Computed values

We ran PET-OMat-S (machine-learned potential) on Y2HgAl in P4/mmm and found that its C44 is 49.91 GPa, its Hill-averaged Poisson ratio is 0.285, its v_L (polycrystal) is 3.929 km s⁻¹, its transverse sound velocity v_t of the polycrystalline aggregate is 2.154 km s⁻¹ and its Debye temperature derived from elastic moduli is 245.5 K.
We ran DFT-r2SCAN on Ca₃Mn₂O₇ in I4/mmm (remark: not the ground state) and found that its maximum site-projected spin moment is 2.512 Bohr magnetons.
When CoNi₈ in I4/mmm is calculated with DFT-PBEsol, the V/N is 10 Å³/atom.
When Sc3Ni2Cd in P4/mmm is calculated with DFT-PBEsol, the formation enthalpy is -0.4 eV/atom.